| Crystal | Symmetry | Method | Shear modulus G [GPa] | E-modulus [GPa] |
|---|---|---|---|---|
| YGa2 | P6/mmm, hexagonal | r²SCAN | 63 | 151 |
| Ni2Zr3S6 | P31m, trigonal | r2SCAN+rVV10 | 52 | 132 |
| In4Bi3Sb | P4mm, tetragonal | r2SCAN+rVV10 | 17 | 44 |
| Cs3Cu5O4 | P2_1/c, monoclinic | r2SCAN+U | 8 | 22 |